First-principles data

Formula; Space group; Case; Functional; Remark; Result
zinc-blende SiC; -; C-site Be (BeC), charge state +4, off-site Be (interstitial–vacancy-like), free-carrier scattering neglected, defect concentration 1×10²⁰ cm⁻³; HSE06 (partly with r2SCAN force constants) + T-matrix and Boltzmann transport; "the same calculation in r2SCAN missed its lab check on dopants that give free carriers; from a small supercell, whose images affect the defect strongly"; "average phonon-defect relaxation rate 1/τ at 2 THz, mass mismatch only 0.00073 ns⁻¹; average phonon-defect relaxation rate 1/τ at 3 THz, mass mismatch only 0.0038 ns⁻¹; average phonon-defect relaxation rate 1/τ at 4 THz, mass mismatch only 0.012 ns⁻¹; average phonon-defect relaxation rate 1/τ at 6 THz, mass mismatch only 0.069 ns⁻¹; average phonon-defect relaxation rate 1/τ at 8 THz, mass mismatch only 0.30 ns⁻¹; average phonon-defect relaxation rate 1/τ at 12 THz, mass mismatch only 0.51 ns⁻¹"
β-Ga2O3; C2/m; H on O's site, threefold (two tetrahedral Ga neighbors) O site, charge +1, no free-carrier scattering, 1e20 defects/cm³; PBEsol (partly with r2SCAN force constants) + T-matrix and Boltzmann transport; the same calculation in r2SCAN missed its lab check on dopants that give free carriers; "average phonon-defect relaxation rate 1/τ at 1.5 THz, mass mismatch only 0.018 ns⁻¹; average phonon-defect relaxation rate 1/τ at 2 THz, mass mismatch only 0.065 ns⁻¹; average phonon-defect relaxation rate 1/τ at 3 THz, mass mismatch only 0.35 ns⁻¹; average phonon-defect relaxation rate 1/τ at 4 THz, mass mismatch only 1.0 ns⁻¹; average phonon-defect relaxation rate 1/τ at 6 THz, mass mismatch only 17 ns⁻¹"